First-principles data

formula; symmetry; theory; mean atomic volume [Å³/atom]
TiGe2O6; C2; GGA-PBEsol; 15.2
Sn2STe; Cm, no. 8; GGA-PBEsol; 27.1
AlInPAs; Pmn21, no. 31; SevenNet-0 (machine-learned potential); 24.6
Mo4S3Te2Se3; Pm; rev-vdW-DF2; 20.8
Ga3As2N; Cmc21; PET-OMat-S (machine-learned potential); 18.8
half-Heusler CdLiAs; -; PET-MAD-S 1.6 (machine-learned potential); 20.5
zirconium titanium nitride (ZrTi2N3); P-3m1, no. 164; PET-MAD-S 1.6 (machine-learned potential); 10.4
Al2AsP; P-4m2, no. 115; GGA-PBE; 22.5